Computed values

Ge(111) with a monolayer of F (one on each outermost Ge atom), etch step (*Ge)2GeF2 + H(g) → (*Ge)GeHF2 + *Ge• (H• breaking the Ge-Ge back bond; once the site has reacted with 1 F2), 1.25 nm² supercell
functional: HSE06-D3(BJ)//r2SCAN+rVV10
remark: an adsorbed atom starts beneath the surface; its k-points omit Γ, so the gap may be too wide
calculated pre-reaction bandgap of the thin slab with surface states: 1.84 eV
E_HOMO − E_vac of the slab before reaction: -7.89 eV
slab LUMO energy vs. vacuum before the reaction step: -6.05 eV
calculated bandgap of the thin slab with surface states in the adsorbed-product configuration: 1.01 eV

β-Si₃N₄(0001) with a mixed termination of 6.0 NH₂ nm⁻² and 6.0 NH nm⁻², etch step (*N)2(*NH)SiCl + HCl(g) → (*N)(*NH)SiCl2 + *NH (HCl breaking the Si-N back bond (to *N)), 1.50 nm² supercell
functional: HSE06-D3(BJ)//r2SCAN+rVV10
calculated pre-reaction bandgap of the thin slab with surface states: 4.36 eV
E_HOMO − E_vac of the slab before reaction: -5.13 eV
slab LUMO energy vs. vacuum before the reaction step: -0.77 eV
calculated bandgap of the thin slab with surface states in the adsorbed-product configuration: 4.58 eV

Si(100)-(2×1), with one H on each dimer atom, etch step (*Si)2(*SiH)Si(OCH3) + HCl(g) → (*Si)2SiCl(OCH3) + *SiH2 (HCl breaking the Si-Si dimer bond), 1.18 nm² cell
functional: HSE06-D3(BJ)//r2SCAN+rVV10
remark: its k-points omit Γ, so the gap may be too wide
calculated pre-reaction bandgap of the thin slab with surface states: 2.08 eV
E_HOMO − E_vac of the slab before reaction: -5.44 eV
slab LUMO energy vs. vacuum before the reaction step: -3.36 eV
calculated thin-slab energy gap at the reaction saddle point, taking surface states into account: 2.15 eV
calculated bandgap of the thin slab with surface states in the adsorbed-product configuration: 2.16 eV

(101) face of α-cristobalite (SiO₂) bearing 4.9 single silanols (≡Si–OH) per square nanometre, reaction O-Si(SiCl3)Cl2* + N2H4 → O-Si(SiCl3)Cl(NHNH2)* + HCl (co-reactant's ligand exchange; following O-H* + Si2Cl6 → O-Si(SiCl3)Cl2* + HCl; the grafted Si is bonded to one O of the surface; SiCl3 = trichlorosilyl), 1.63 nm² surface cell
functional: r2SCAN+rVV10
calculated pre-reaction bandgap of the thin slab with surface states included: 6.02 eV
calculated gap between the highest occupied and lowest unoccupied levels of the reacted thin slab (surface states included, any gaseous product removed): 5.23 eV

otherwise clean GaP(110), reaction PH3(g) + Cl* → PH2* + HCl(g) (exchange with a surface group; the molecule's H atom bonds to the surface group's Cl atom, and the rest of the molecule stays on the surface) at a surface Ga atom, a neighbouring P bears H, 1.25 nm² cell
functional: HSE06-D3(BJ)//r2SCAN+rVV10
remark: its k-points omit Γ, so the gap may be too wide; the saddle may be that of another motion
calculated E_LUMO − E_HOMO of the thin slab in the TS configuration (surface states counted): 2.35 eV

amorphous Si₂N₂O with surface concentrations [NH₂] = 1.7 nm⁻², [OH] = 3.4 nm⁻² and [NH] = 3.4 nm⁻², etch step (*N)(*O)2Si(NH2) + HF(g) + NH3(g) → (*N)(*O)2SiF + NH3(g) + NH3(g) (HF replacing NH2, with NH3 as the proton's relay), at the Si atom initially bonded to two O (1.63, 1.64 Å) and two N (1.71, 1.72 Å), 1.71 Å bond cleaved, 1.18 nm² surface cell
functional: HSE06-D3(BJ)//r2SCAN+rVV10
remark: its edge-sharing tetrahedra may be unusually reactive; one patch of a glass that a learned potential made; one site of one small amorphous model; the surface is metastable, as it has a lower form
calculated electronic band gap of the thin slab model at the end of the step, including surface states, with any evolved gas removed: 5.27 eV
slab HOMO energy vs. vacuum after reaction, with any gas-phase product removed: -6.69 eV
E_LUMO − E_vac of the slab (after the step, any gaseous product desorbed): -1.43 eV

AlN(10-10), with one NH2 on each top Al and one H on each top N, reaction N-AlCl2* + NH3 + NH3 → N-AlCl(NH2)* + NH3·HCl (co-reactant's ligand exchange; following N-H* + AlCl3 → N-AlCl2* + HCl; the grafted Al is bonded to one N and two NH2 of the surface), 0.93 nm² cell
functional: r2SCAN+rVV10
calculated pre-reaction bandgap of the thin slab with surface states included: 4.01 eV

chlorinated α-Al₂O₃(0001) carrying 5.1 terminal Cl and 5.1 μ-OH groups per nm², reaction O-H* + HfCl4 → O-HfCl3* + HCl (first ligand exchange), 1.37 nm² surface cell
functional: HSE06-D3(BJ)//r2SCAN+rVV10
calculated pre-reaction bandgap of the thin slab with surface states included: 6.88 eV
E_HOMO − E_vac of the slab before the reaction step: -9.46 eV
energy of the slab's lowest unoccupied state relative to the vacuum level before reaction: -2.58 eV
calculated gap between the highest occupied and lowest unoccupied levels of the reacted thin slab (surface states included, any gaseous product removed): 4.97 eV
slab HOMO energy vs. vacuum after reaction (any gas-phase product removed): -8.57 eV
vacuum-referenced LUMO level of the slab after the step and desorption of any gaseous product: -3.59 eV

Si₀.₅Ge₀.₅(100)-(2×1):Cl (one Cl per dimer atom), etch step (*Ge)(*Si)SiCl2 + HCl(g) → (*Ge)SiCl3 + *SiH (HCl breaking the Si-Si back bond; once the site has reacted with 1 HCl), 1.22 nm² supercell
functional: HSE06-D3(BJ)//r2SCAN+rVV10
remark: includes the strain of a crowded layer; its k-points omit Γ, so the gap may be too wide; one random arrangement of the alloy
calculated pre-reaction bandgap of the thin slab with surface states: 1.94 eV
E_HOMO − E_vac of the slab before reaction: -6.59 eV
slab LUMO energy vs. vacuum before the reaction step: -4.65 eV

hydroxylated m-ZrO₂(1̄11) (4.5 bridging OH nm⁻²), reaction O-H* + Zr(NEt2)4 → O-Zr(NEt2)3* + HNEt2 (first ligand exchange), 1.33 nm² surface cell
functional: r2SCAN+rVV10
calculated pre-reaction bandgap of the thin slab with surface states included: 4.43 eV
calculated E_LUMO − E_HOMO of the thin slab in the TS configuration (surface states counted): 2.73 eV
calculated gap between the highest occupied and lowest unoccupied levels of the reacted thin slab (surface states included, any gaseous product removed): 2.98 eV